Simulation summary

formula, space group, system, theory, remark, result
c-In2O3, -, "Os_In defect, at the In site with 6 O neighbors (average distance 2.18 Å), spin moment 2 μB in the +3 charge state and 3 μB in the +2 charge state, with the +3 charge state in a metastable structure", HISS, "the carrier changes its orbital on the way; such barriers missed their lab check, and real ones can be far lower", classical barrier for electron capture at charge state +3 (configuration-coordinate diagram) 1.00 eV; Marcus barrier for conduction-band electron capture by the +3 charge state 1.11 eV
hexagonal La2O3, No. 164, "Ni_La defect, total magnetic moment 2 μB for q = -1 and 1 μB for q = -2, metastable configuration at q = -2", r2SCAN meta-GGA, "it has rearranged away from the named sites; one vibration describes it poorly; the carrier changes its orbital on the way; the host also self-traps holes; such barriers missed their lab check, and real ones can be far lower", "classical hole-capture energy barrier from the crossing of the configuration-coordinate curves, initial charge -2 1.09 eV; Marcus barrier height for hole trapping at the defect with charge -2 0.39 eV"
ZnO (zinc oxide), -, "H_i–N_O complex, total magnetic moment 1 μB for q = +1 and 0 μB for q = 0, metastable configuration at q = 0", HISS, "the carrier changes its orbital on the way; one vibration describes it poorly; such barriers missed their lab check, and real ones can be far lower", classical barrier for electron capture at charge state +1 (configuration-coordinate diagram) 0.84 eV; Marcus barrier for conduction-band electron capture by the +1 charge state 0.39 eV; Marcus barrier height for hole trapping at the defect with charge 0 0.00 eV
monoclinic HfO2, P21/c, "Lu on Hf's site next to a vacancy of O, on the O site with 3 Hf neighbours at a mean 2.08 Å, net spin 0 μB at charge +1 and 1 μB at charge 0, in a metastable form at charge 0", DD-r2SCAN, "from an extrapolated curve; such barriers missed their lab check, and real ones can be far lower", classical barrier for electron capture at charge state +1 (configuration-coordinate diagram) 0.14 eV